[DFT-r2SCAN] LiTlHgZnS4 (I-4): density = 5.43 g/cm³, energy above the convex hull of competing phases = 8 meV per atom, atomisation energy per atom = 2.85 eV atom⁻¹
[r2SCAN+rVV10] Hg9Te (R3m): density = 11.33 g/cm³, atomisation energy per atom = 0.91 eV atom⁻¹, density of states at the Fermi level = 0.26 per eV per atom
[DFT-r2SCAN] Hf32C31 (Pm-3m): density = 12.63 g/cm³, atomisation energy per atom = 8.06 eV atom⁻¹, density of states at the Fermi level = 0.125 per eV per atom
[DFT-r2SCAN] Y2ScHf2Ge4 (P21/c): density = 7.77 g/cm³, energy above the convex hull of competing phases = 10 meV per atom, atomisation energy per atom = 5.43 eV atom⁻¹, density of states at the Fermi level = 0.47 per eV per atom
[r2SCAN+rVV10] Cs2TlVSe4 (Fddd): density = 4.58 g/cm³, energy above the convex hull of competing phases = 41 meV per atom, atomisation energy per atom = 3.50 eV atom⁻¹
[DFT-r2SCAN] Lu2ZrO5 (Cmcm): density = 7.24 g/cm³, energy above the convex hull of competing phases = 37 meV per atom, atomisation energy per atom = 7.36 eV atom⁻¹
[DFT-r2SCAN] Na15Mg4Al7Sn4O30 (C2): density = 4.22 g/cm³, energy above the convex hull of competing phases = 39 meV per atom, atomisation energy per atom = 4.88 eV atom⁻¹
[r2SCAN+rVV10] Cu2HgSiTe2Se2 (C2): density = 6.44 g/cm³, energy above the convex hull of competing phases = 31 meV per atom, atomisation energy per atom = 3.25 eV atom⁻¹